Calculated properties

bare InAs(110), surface As atom (bonded to 3 In, and to Al of the adsorbate; 0.2 Å below the adsorbate-free surface's top heavy atom; one of 2 alike) beside the adsorbed product of the step AlMe3 → AlMe2* + Me*, coverage 0.64 per nm² by HSE06 ΔSCF on r2SCAN+rVV10 geometries (remark: its lab check passed, but had no case like this; its calibration, in a metal, may not carry over; the product may have lower forms) => As 3d5/2 binding energy (referenced to the vacuum level of the adsorbate-free surface, calibrated to one measured line) 45.36 eV
pristine monoclinic ZrO2(-111), As atom (bonded to 3 H, and to Zr of the surface) of intact adsorbed AsH3, coverage = 0.75/nm2 by PBEsol ΔSCF on r2SCAN+rVV10 geometries (remark: its lab check passed, but had no case like this; its calibration, in a metal, may not carry over) => As 3d5/2 binding energy (referenced to the vacuum level of the adsorbate-free surface, calibrated to one measured line) 48.30 eV
OH-terminated m-HfO2(001) (7.6 bridging OH nm⁻²), As atom (bonded to 3 H, and to Hf of the surface) of intact adsorbed AsH3, coverage = 0.95/nm2 by r2SCAN ΔSCF on r2SCAN+rVV10 geometries (remark: its lab check passed, but had no case like this; its calibration, in a metal, may not carry over) => As 3d5/2 binding energy (referenced to the vacuum level of the adsorbate-free surface, calibrated to one measured line) 48.15 eV
clean GaAs(110) surface, surface As atom (bonded to 3 Ga, and to Zr of the adsorbate; 0.1 Å below the adsorbate-free surface's top heavy atom) beside intact adsorbed ZrCp(NMe2)3, coverage = 0.74/nm2 by HSE06 ΔSCF on r2SCAN+rVV10 geometries (remark: its lab check passed, but had no case like this; its calibration, in a metal, may not carry over) => As 3d5/2 binding energy (referenced to the vacuum level of the adsorbate-free surface, calibrated to one measured line) 45.38 eV